formula & symmetry & theory & result \\
\hline
KNiInCl6 & P312 & r²SCAN+U+rVV10 shifted to the HSE06 gap & refractive index perpendicular to the c axis at 589 nm 1.76; RI at 589 nm (along c) 1.73 \\
FeLiAs & P4/nmm, tetragonal & r2SCAN & worst-axis ρ0λ 373 ×10⁻¹⁶ Ω m² \\
Ta2BaO6 & Pmma, orthorhombic & r²SCAN shifted to the HSE06 gap & refractive index along the a axis at 589 nm 2.04; refractive index along the b axis at 589 nm 2.21; RI at 589 nm (along c) 2.12 \\
Al3LaBr12 & P3121, trigonal & r²SCAN+rVV10 & K/G 2.03; longitudinal elastic wave velocity (vl) 2.14 km s⁻¹; transverse elastic wave velocity vt 1.17 km s⁻¹; mean acoustic wave velocity 1.30 km s⁻¹; Debye temperature (ΘD) 118 K; κL,min 0.23 W/m-K \\